Simulation summary

Nb$_{2}$Ni$_{2}$Rh (P4/mbm) was studied in r2SCAN, where its number of electrons in occupied 4d states per Nb atom equals 4.3, its Nb 4d-band center vs. E$_{F}$ (occupied states) equals -2.98 eV, its number of electrons in occupied 3d states per Ni atom equals 8.7, its Ni 3d-band center vs. E$_{F}$ (occupied states) equals -2.87 eV, its number of electrons in occupied 4d states per Rh atom equals 8.2 and its Rh 4d-band center vs. E$_{F}$ (occupied states) equals -2.93 eV.